{"formula": "YCuGe", "sg": "P6_3/mmc", "xc": "DFT (r2SCAN)", "colour CIELAB (L*)": 76, "colour CIELAB (a*)": 6, "colour CIELAB (b*)": 16, "colour CIELAB (C*)": 17}
{"formula": "Cs2Sn2Se2S", "sg": "C2/m", "xc": "r2SCAN+rVV10", "band centre from the valence band top (filled shells, Se 4p) [eV]": -2.80, "electrons per atom (filled shells, S 3p)": 4.9, "band centre from the valence band top (filled shells, S 3p) [eV]": -2.79}
{"formula": "Pd8InSe2", "sg": "Cm", "xc": "DFT (r2SCAN)", "electrons per atom (filled shells, Pd 4d)": 9.3, "band centre from the Fermi level (filled shells, Pd 4d) [eV]": -2.72, "electrons per atom (filled shells, In 5s)": 1.1, "band centre from the Fermi level (filled shells, In 5s) [eV]": -6.27, "electrons per atom (filled shells, In 5p)": 2.0, "band centre from the Fermi level (filled shells, In 5p) [eV]": -3.38}
{"formula": "MnRhPdPt", "sg": "Pmmm", "xc": "DFT (r2SCAN)", "volume [Å³ per atom]": 14.5}
{"formula": "Ag6Au5Zn", "sg": "C2/m", "xc": "DFT (r2SCAN)", "states at the Fermi level per eV per atom of its element (Ag 4d)": 0.040, "states at the Fermi level per eV per atom of its element (Au 5d)": 0.090, "states at the Fermi level per eV per atom of its element (Zn 3d)": 0.005}
{"formula": "SrBiSb", "sg": "Cmcm", "xc": "r2SCAN+rVV10", "mean Bader basin volume (Sr) [Å³]": 20.2, "mean Bader basin volume (Bi) [Å³]": 37.7, "mean Bader basin volume (Sb) [Å³]": 38.7}
{"formula": "C3H5Cl3MnN2", "sg": "C2/c", "xc": "r2SCAN+rVV10", "energy above hull [meV/atom]": 192, "cohesive energy [eV/atom]": 4.22, "density [g/cm³]": 2.10}
{"formula": "Ba3SrY8Cu4O20", "sg": "Pm", "xc": "r2SCAN+U", "energy above hull [meV/atom]": 9, "density [g/cm³]": 6.06}
{"formula": "Zr5Sn3Ge", "sg": "P63/mcm", "xc": "DFT (r2SCAN)", "reflectance (450 nm) [%]": 46, "reflectance (550 nm) [%]": 48, "reflectance (633 nm) [%]": 52, "reflectance (650 nm) [%]": 51}
{"formula": "Ba2Pd4GaSb3", "sg": "P-4m2", "xc": "DFT (r2SCAN)", "density [g/cm³]": 7.95}
{"formula": "Ta7B4C4", "sg": "Immm", "xc": "DFT (r2SCAN)", "unscreened plasma energy of free electrons [eV]": 4.11, "least unscreened plasma energy over polarisations [eV]": 1.97, "lowest plasmon [eV]": 23.79, "sunlight absorbed by an opaque piece [%]": 43, "daylight through a 10 nm film [%]": 15, "width of hyperbolic range [eV]": 0.00}
{"formula": "Ti2TaIr", "sg": "Ama2", "xc": "DFT (r2SCAN)", "bulk modulus [GPa]": 205}